Calculated properties

ordered Hf₀.₅Zr₀.₅O₂ [P1̄], erbium on the zirconium site, chemically ordered alloy; DD-RSH-CAM (remark: a further charge may be stable; this method missed its lab check); q_min (lowest stable charge state): -1 e
amorphous In-Ga-Zn-O (In:Ga:Zn = 1:3:6), Zn atom (bonded to 3 O; 2.38 Å from the defect) at interstitial H (charge -1; as a hydroxyl; nearest metals Zn at 2.4 Å, Ga at 2.4 Å, Zn at 2.5 Å, Zn at 2.6 Å and Ga at 2.6 Å); HSE06 on r²SCAN geometries (remark: such values missed their lab check; a learned potential made the glass; metals trap two of the electrons, and in HSE06 such forms are almost never as stable as charge +1; includes a lasting rearrangement of the glass); ⁶⁷Zn NQCC (C_Q): 17.2 MHz
free film of layered hexagonal (P63/mmc) GaN, bare, from a bulk-plus-surface energy balance alone; r²SCAN on r²SCAN+rVV10 geometries (remark: the same calculation in r2SCAN+rVV10 missed its lab check; rough under about 2 nm); thickness below which it is more stable than the wurtzite (P63mc) phase (at that phase's density): 0.84 nm
amorphous In-Ga-Zn-O (In:Ga:Zn = 3:2:1), In atom (bonded to 6 O; 3.42 Å from the defect) at interstitial H (charge +1; as a hydroxyl; nearest metals Ga at 2.4 Å, In at 2.5 Å, In at 2.8 Å, In at 2.9 Å and In at 3.0 Å); r²SCAN (remark: not checked against measurements; a learned potential made the glass; without the cell's charged background, about 0.2 eV higher per unit of positive charge; with the core hole its sign may differ); initial-state In 1s core-level shift (CLS) from the mean In binding energy in the defect-free film: 0.11 eV; initial-state ΔBE(In 1s) vs. the same atom without the defect: 0.11 eV
β-ZrF₄ (100) surface, reaction Zr(DME)* + 4 F* → Zr vacancy + ZrF4(DME)(g) (DME = 1,2-dimethoxyethane) at a top Zr atom (originally bonded to 6 F), lateral cell area of 1.54 nm²; rev-vdW-DF2//r²SCAN+rVV10 (remark: not checked against measurements); energy to desorb the etch product: 2.82 eV
gas-phase protolytic ligand exchange between VCl₄ and HN(CH₃)₂ forming V(N(CH₃)₂)Cl₃ and HCl; PW6B95-D3(BJ)//ωB97X-D3(BJ) (remark: the same calculation in ωB97M-V missed its lab check on activation energies); activation enthalpy at 298 K relative to the separated reactants on the doublet surface: 25.4 kJ/mol
chlorinated monoclinic HfO2(-111), with 9.2 Cl per nm², reaction Hf* + 4 Cl* + 3 H2O(g) → Hf vacancy + HfCl(OH)3(g) + 3 HCl(g) at a top Hf atom (originally bonded to 4 O and 3 Cl), 1.31 nm² cell; ωB97M-V//r²SCAN+rVV10 (remark: r2SCAN+rVV10 missed its lab check on which materials etch; includes the strain of a crowded layer; may include a rearrangement of the surface); overall reaction energy, normalized per atom removed: 2.63 eV
α-cristobalite SiO2(101) with 4.9 single silanols per nm², reaction O-SiHMe(OEt)* + O3 → O-SiMe(OEt)(OOOH)* (oxidant's insertion; following O-H* + SiHMe(OEt)2 → O-SiHMe(OEt)* + EtOH; the grafted Si is bonded to one O of the surface), 1.63 nm² cell; rev-vdW-DF2//r²SCAN+rVV10 (remark: not checked against measurements); ΔE_ads before reaction (negative if bound): -0.24 eV; reaction energy with the separated reactants as the zero of energy, to the product: -3.47 eV; product energy referenced to the separated reactants, at the energetically preferred site found: -3.60 eV
stibnite antimony sulfide [Pnma], molybdenum interstitial defect; HSE06 (remark: a lower state may be missing; less sure for a partly filled d or f shell; a charge may not be stable; an unsure finite-size correction; this method missed its lab check); (6+/5+) level relative to the valence band maximum: 0.24 eV; (6+/5+) level's depth below the conduction band minimum: 1.60 eV
bare α-Al₂O₃(11̄02) slab, ordered monolayer of the amine C10H6F17N (R-NH2 → RNH2*, R = 1H,1H,2H,2H-perfluorodecyl), coverage 3.08 molecules nm⁻², 3 per surface cell; rev-vdW-DF2 (remark: this kind of calculation missed its lab check); SAM thickness (uncoated surface's top atom to molecules' top atom, H atoms excluded): 12.3 Å
zircon-type hafnium silicate, defect pair of a hydrogen interstitial defect and boron on the silicon site, charge +1, spin 1/2, about C1 symmetry, nucleus: Si with 4 O at 1.62 to 1.63 Å, 3.2 Å from the atom with the most spin; HSE06; net spin within the atom's Voronoi cell: -0.001 electrons
cubic Y2O3 [Ia-3], Zn on Y's site, on the Y site with 6 O neighbours at a mean 2.28 Å, net spin 1 μB at charge 0 and 0 μB at charge -1; DD-r²SCAN (remark: the same atoms are lower as another defect); (0/−) level relative to the valence band maximum: 1.85 eV; (0/−) level's depth below the conduction band minimum: 4.97 eV
bare Pd(111), C atom (bonded to H, 2 C and Ru; C-C 1.43 to 1.44 Å, C-Ru 2.17 Å; one of 3 alike) of intact adsorbed Ru(EtCp)2, coverage 0.95 per nm²; r²SCAN+rVV10 (remark: partly dissociated, with a bond stretched by over 18%); C–H bond length: 1.08 Å; height above the topmost non-hydrogen atom of the adsorbate-free surface: 3.1 Å
Al(100) without adsorbates, one impact of a neutral 25 eV Ar atom, θ_i = 0° from the normal, aim point 0.1 Å off the topmost Al, impact parameter b = 0.10 Å (top Al) and 1.90 Å (Al, 2.1 Å deep), T_slab = 0 K; PBEsol on r²SCAN geometries (remark: not checked against measurements; one trajectory, not a mean); lasting change in total energy on going from the undisturbed target and free incident particle to the relaxed target plus any departed particles at rest: 1.19 eV
gaseous Mo(CO)5(PF3), name: pentacarbonyl(trifluorophosphine)molybdenum; G0W0@ωB97X-D3(BJ)//ωB97X-D3(BJ) (remark: not checked against measurements); E_B of occupied level 7 (numbered from the HOMO, degenerate levels grouped): 15.9 eV; E_B of occupied level 8 (numbered from the HOMO, degenerate levels grouped): 16.1 eV; E_B of occupied level 9 (numbered from the HOMO, degenerate levels grouped): 16.2 eV; E_B of occupied level 10 (numbered from the HOMO, degenerate levels grouped): 16.4 eV; E_B of occupied level 11 (numbered from the HOMO, degenerate levels grouped): 17.5 eV; E_B of occupied level 12 (numbered from the HOMO, degenerate levels grouped): 18.6 eV
single Mn adatom at a close-packed step on the Ag(100) surface; transition-state theory on PBEsol with r²SCAN+rVV10's prefactor (remark: the same calculation in r2SCAN+rVV10 missed its lab check on barriers); downhill hop rate across the step edge, per path, 25 °C: 0.066 s⁻¹; downhill hop rate across the step edge, per path, 100 °C: 39 s⁻¹; downhill hop rate across the step edge, per path, 250 °C: 54000 s⁻¹; downhill hop rate across the step edge, per path, 400 °C: 3e+06 s⁻¹
3-atom titanium cluster supported on β-Si₃N₄(101̄0) bearing 4.5 NH₂ and 4.5 NH per square nanometre, most favorable lying-down configuration; r²SCAN+rVV10 (remark: may include a change of the surface itself; the flat form isn't level); shortest Ti-Ti bond length in the cluster: 2.38 Å; distance to the nearest surface N atom: 2.13 Å; Q_Bader of the cluster: 1.37 e; net Hirshfeld spin moment of the cluster: 3.8 μ_B; cluster/support interaction energy with the isolated cluster kept at its adsorbed geometry (positive for attraction): 4.25 eV
aqueous oxidation of the Ge-H bond of GeH2(GeH3)-H (a cluster model of germanium) by H2O2 with F⁻, concerted oxidation pathway, 3 extra explicit waters, 1 mol L⁻¹ pre-associated etchant; r²SCAN-D4/SMD//B3LYP-D4 (remark: this method missed its lab check; B3LYP-D4 and ωB97M-V disagree, so the saddle may be misplaced; ωB97M-V's barriers for Ge and SiGe are far above those from measured etch rates); Gibbs free energy barrier at 25 °C (largest rise from the reactants or any preceding minimum): 96.9 kJ/mol; log10 k (Eyring, per bond, k in s⁻¹, 25 °C, 1 M preassociated etchant): -4.2
Zr₂Al₂O₇ with an amorphous structure, reaction Zr-O + HBr → Zr-Br + H-O of one molecule with one Zr-O bond, averaged over 3 representative bonds; r²SCAN+rVV10 (remark: this method missed its lab check on reaction energies; a learned potential made the glass; the search is unsure in glasses with a metal; at some sites the attacked bond doesn't fully break); net reaction energy E_rxn (reference: molecule in vacuum and empty glass matrix, negative values favorable): 2.89 eV
Hf(NMe2)4 adsorbed on bare Re(0001), coverage 0.95 per nm², intact; vdW-DF2; shortest interfacial N-Re bond, adsorbate N to substrate Re: 2.47 Å
am-InGaZnO₄ with a surface OH concentration of 6.9 per nm², C atom (in a molecule with no bond to the surface; bonded to H, 2 C and Co; one of 5 alike) of intact adsorbed CoCp(CO)2, coverage 0.86 × 10¹⁴ cm⁻²; HSE06 ΔSCF on r²SCAN+rVV10 geometries (remark: not checked against measurements; one small patch, and a learned potential made the glass; the surface is metastable, as it has a lower form); core-level C 1s binding-energy shift (relative to C bonded to H, 2 C and Co in gaseous CoCp(CO)2): -0.56 eV
OsAl [Pm-3m], free-standing 2.97 nm thick (110) film, 14 atomic layers, 300 K, current along [001]; PBEsol + non-self-consistent spin-orbit coupling on rescaled r²SCAN geometries (remark: not checked against measurements); ballistic conductance divided by width (G_b/W): 40.4 G₀/nm; specific ballistic conductance G_b/A: 1.06 ×10¹⁵ S/m²; conductance per unit cross section relative to bulk in the ballistic limit: 0.872; ratio of electrical conductivity to that of the bulk for a common constant relaxation time: 0.688
W diffusion along the coincidence interface of Rh(111) with Al-terminated α-Al2O3(0001), matched at 3:1 surface cells, rotated by 30°, Al2O3 strained by -2.2% and -2.2%; RPBE (remark: the same calculation in r2SCAN missed its lab check; an idealized interface; the cell's two interfaces act on each other across the thin layer); E_seg relative to the most stable bulk Rh site (negative = bound): -0.32 eV
NH₃* + I* → NH₂* + HI* on Mo/Si-terminated tetragonal MoSi₂(110); harmonic transition-state theory on r²SCAN+rVV10//rev-vdW-DF2 (remark: the same calculation in rev-vdW-DF2 missed its lab check on barriers); base-10 logarithm of the per-site forward rate constant in s⁻¹ at 200 °C and unit coverages: -4.8; base-10 logarithm of the per-site forward rate constant in s⁻¹ at 300 °C and unit coverages: -1.9; base-10 logarithm of the per-site forward rate constant in s⁻¹ at 400 °C and unit coverages: 0.2; log10 of the site-normalized backward rate constant in s⁻¹ at unit coverages, 300 °C: 9.3